DFT results

rhombohedral Br6CdRb4 (space group R-3c), barium substituting for rubidium (6-fold site), 1 in 16 by HSE06 → computed widest gap near the Fermi level 4.066 eV, computed gap between filled and empty levels 0.000 eV